Crystal; Space group; System; Theory; Remark; Average Poisson strain [%]
InAlAsSb; P3m1, no. 156; [11-20] axis strained uniaxially by -3%; DFT (LDA); -; 0.800
CuZr; Pm-3m, no. 221; [110] axis strained uniaxially by -1.6%; DFT (PBEsol); doubtful; 0.654
In2SbAs; P-4m2, no. 115; [001] axis strained uniaxially by +3%; DFT (PBE); -; -0.978
Ti6GaBSb; P-6, no. 174; [0001] axis strained uniaxially by +0.5%; DFT (PBE); -; -0.132
ScInAl2O6; R3, no. 146; [0001] axis strained uniaxially by -1.5%; DFT (PBE); -; 0.257
ZrMoN2; P-3m1, no. 164; [1-100] axis strained uniaxially by +1%; DFT (PBE); -; -0.233
Sn2GePb; P3m1, no. 156; [0001] axis strained uniaxially by -1%; DFT (PBEsol); -; 0.268
Ba3TaTi2O9; P4/mmm; +2% uniaxial strain along [110]; DFT (PBE); -; -0.504
HgZnS2; P3m1; -1.5% uniaxial strain along [11-20]; DFT (PBEsol); -; 0.485
B2 NiZn; -; [001] axis strained uniaxially by -1.2%; DFT (PBE); doubtful; 0.662
WMoTe4; P-6m2, no. 187; [1-100] axis strained uniaxially by -1.6%; rVV10; -; 0.368
zinc-blende CuBr; -; [111] axis strained uniaxially by +2%; DFT (PBEsol); doubtful; -0.558